Calculated properties

Formula & Symmetry & System & Method & Result \\
\hline
K5H4F & R-3m, No. 166 & - & r²SCAN & volume 22 Å³/atom \\
La4PdO7 & C2/m, No. 12 & +0.5% uniaxial strain along [001] & WC & theoretical energy band gap 0.3 eV \\